Computed values

MACE-MPA-0 (machine-learned potential) predicts that orthorhombic Sc-Zr-Co compound ScZr₂Co [Pnma] has a G_VRH of 33.88 GPa, a VRH Young's modulus of 89.77 GPa, a polycrystalline Poisson's ratio ν (Hill average) of 0.325, a longitudinal wave velocity of the polycrystalline aggregate of 4.715 km s⁻¹, a vt (polycrystal) of 2.403 km s⁻¹ and a Debye temperature from elastic constants of 294.1 K.